DFT results

Mg₂Pd₆BP [P1̄] | DFT (r2SCAN) | mean Bader charge (Mg): 1.60 e | mean Bader charge (Pd): -0.53 e | mean Bader charge (B): 0.18 e | mean Bader charge (P): -0.23 e
Mo₁₂PtSi₃ [Pmmm] | DFT (r2SCAN) | absorption of a small sphere in water (400 to 700 nm): 8.8 μm²/μm³ | absorption of a small sphere in water (700 to 1350 nm): 3.1 μm²/μm³
SrLa₂ZnO₅ [I4/mcm] | DFT (r2SCAN) | quadrupole coupling size (La): 28.5 MHz | highest NQR line (La): 5.47 MHz | field gradient Vzz (Zn): -4.48 ×10²¹ V/m² | field gradient's asymmetry (Zn): 0.00 | quadrupole coupling size (Zn): 13.2 MHz | highest NQR line (Zn): 3.96 MHz
MgSn(PO₄)₂ [C2/m] | DFT (r2SCAN) | elastic constant (C11): 156 GPa | elastic constant (C12): 71.3 GPa | elastic constant (C13): 32.1 GPa | elastic constant (C22): 291 GPa | elastic constant (C23): 56.2 GPa | elastic constant (C33): 130 GPa
KNiIrCl6 [P312] | r²SCAN+U+rVV10 shifted to the HSE06 gap | onset of direct absorption at 1 per μm: 3.68 eV | theoretical onset above band gap: 0.10 eV | onset of direct absorption at 10 per μm: 4.01 eV | direct absorption at 589 nm: 0.00 per μm | efficiency of an ideal solar cell 0.5 μm thick by direct absorption: 0.6 %
HfRh4Zn3 [R-3m] | DFT (r2SCAN) | plasma frequency: 4.74 eV | rms Fermi velocity: 5.49 ×10⁵ m/s | resistivity times mean free path: 12.4 ×10⁻¹⁶ Ω m² | lowest plasma frequency: 4.31 eV | highest plasma frequency: 4.95 eV | resistivity times mean free path along best axis: 11.6 ×10⁻¹⁶ Ω m²
YbZr₂Ru₃ [P4/mmm] | DFT (r2SCAN) | theoretical band gap: 0.00 eV
PdAuZnAl [P4mm] | DFT (r2SCAN) | nearest neighbours (Pd–Al): 2.60 Å | nearest neighbours (Pd–Zn): 2.68 Å | nearest neighbours (Au–Al): 2.73 Å
BaMgPdSn2 [I-4m2] | DFT (r2SCAN) | colour CIELAB (L*): 75 | colour CIELAB (a*): -4 | colour CIELAB (b*): 3 | colour CIELAB (C*): 5
LaMgPt₂Ge₂ [P3̄m1] | DFT (r2SCAN) | mean Bader basin volume (La): 21.9 Å³ | mean Bader basin volume (Mg): 5.5 Å³ | mean Bader basin volume (Pt): 26.1 Å³ | mean Bader basin volume (Ge): 18.8 Å³
CaCoF₅ [Cm] | r²SCAN+U shifted to the HSE06 gap | refractive index at 589 nm (at 40° from c): 1.54 | refractive index at 589 nm (along b): 1.54 | refractive index at 589 nm (at 42° from a): 1.62
WNiRh [Imm2] | DFT (r2SCAN) | electrons per atom (filled shells, W 5d): 4.9 | band centre from the Fermi level (filled shells, W 5d): -3.16 eV | electrons per atom (filled shells, Ni 3d): 8.8 | band centre from the Fermi level (filled shells, Ni 3d): -1.94 eV | electrons per atom (filled shells, Rh 4d): 8.2 | band centre from the Fermi level (filled shells, Rh 4d): -3.26 eV
Y₂Ni₂Ga [C2/c] | DFT (r2SCAN) | mean Bader basin volume (Y): 16.0 Å³ | mean Bader basin volume (Ni): 19.2 Å³ | mean Bader basin volume (Ga): 21.4 Å³
SrAgSb [P6̄2m] | r²SCAN+rVV10 | sunlight absorbed by an opaque piece: 57 % | daylight through a 10 nm film: 23 % | width of hyperbolic range: 0.00 eV | mean interband ε2 from 800 to 2500 nm: 2.8
TlInMo₂O₈ [Pnma] | r²SCAN shifted to the HSE06 gap | refractive index at long wavelengths: 2.00 | electronic permittivity: 4.01 | refractive index at 589 nm: 2.06 | birefringence at long wavelengths: 0.028 | birefringence at 589 nm: 0.030 | Abbe number: 27
Yb₅Ru₁₉P₁₂ [P6̄2m] | DFT (r2SCAN) | band centre from the Fermi level (filled shells, P 3p): -5.09 eV
Ca₂Ag₄Zn₅ [Fmmm] | DFT (r2SCAN) | mean Bader basin volume (Ca): 14.8 Å³ | mean Bader basin volume (Ag): 22.9 Å³ | mean Bader basin volume (Zn): 18.7 Å³
Ni₃Ir₇ [C2/m] | DFT (r2SCAN) | mean Bader charge (Ni): 0.37 e | mean Bader charge (Ir): -0.16 e
Ba₂Zn₃In [Fmmm] | DFT (r2SCAN) | wavelength (dip in reflectance): 500 nm | reflectance (dip in reflectance): 31 %
RhPd₆Ag [P4/mmm] | DFT (r2SCAN) | mean Bader basin volume (Rh): 14.8 Å³ | mean Bader basin volume (Pd): 15.2 Å³ | mean Bader basin volume (Ag): 15.0 Å³
C₁₄H₁₄N₄O₃S [P2₁] | r²SCAN+rVV10 shifted to the HSE06 gap | refractive index at 589 nm (at 32° from c): 1.60 | refractive index at 589 nm (at 39° from a): 1.93 | refractive index at 589 nm (along b): 1.97
Sr₂CuZn₃ [Fmmm] | DFT (r2SCAN) | field gradient Vzz (Cu): 4.04 ×10²¹ V/m² | field gradient's asymmetry (Cu): 0.07 | quadrupole coupling size (Cu): 21.5 MHz | highest NQR line (Cu): 10.8 MHz
Ge₆₄O [P4̄3m] | DFT (r2SCAN) | mean Bader basin volume (Ge): 22.8 Å³ | mean Bader basin volume (O): 11.6 Å³
PF5 [I4/m] | r²SCAN + spin-orbit coupling | valence spin splitting: 0.00 meV | valence spin splitting coefficient α: 0.00 eV Å | conduction spin splitting: 0.00 meV | conduction spin splitting coefficient α: 0.00 eV Å
LaMgAu₄Ga₂ [R3̄m] | DFT (r2SCAN) | field gradient Vzz (La): 0.33 ×10²¹ V/m² | field gradient's asymmetry (La): 0.00 | quadrupole coupling size (La): 1.64 MHz | highest NQR line (La): 0.351 MHz | field gradient Vzz (Mg): 0.76 ×10²¹ V/m² | field gradient's asymmetry (Mg): 0.00
Mg₃Ni₄P₄ [Immm] | DFT (r2SCAN) | reflectance (450 nm): 37 % | reflectance (550 nm): 41 % | reflectance (633 nm): 43 % | reflectance (650 nm): 43 %
CaAu2Zn3 [C2/m] | DFT (r2SCAN) | resistivity times mean free path along worst axis: 29.9 ×10⁻¹⁶ Ω m²
Eu₂GdUO₆ [Fm3̄m] | r²SCAN+U | electron density of states mass: 0.27 m_e | effective density of conduction states at 300 K: 3.5e+18 per cm³ | distance to the next conduction band of its spin: 0.53 eV | distance to the conduction bottom of the other spin: 0.67 eV | distance to the next valence band of its spin: 0.00 eV | distance to the valence top of the other spin: 2.47 eV
KNaCe2S4 [Imma] | r²SCAN+rVV10 | nearest neighbours (Ce–S): 2.85 Å | nearest neighbours (Na–S): 3.06 Å | nearest neighbours (K–S): 3.10 Å
NiCu₂Zn₆ [P3̄m1] | DFT (r2SCAN) | states at the Fermi level per eV per atom of its element (Ni 3d): 0.43 | states at the Fermi level per eV per atom of its element (Cu 3d): 0.056 | states at the Fermi level per eV per atom of its element (Zn 3d): 0.005
C₁₅H₁₇N₃O₃S [P1̄] | r²SCAN+rVV10 | electrons per atom (filled shells, N 2p): 3.5 | band centre from the valence band top (filled shells, N 2p): -5.77 eV | electrons per atom (filled shells, S 3p): 4.4 | band centre from the valence band top (filled shells, S 3p): -1.61 eV
LaMnAl₄ [Pmma] | DFT (r2SCAN) | net moment: 0.00 μB per atom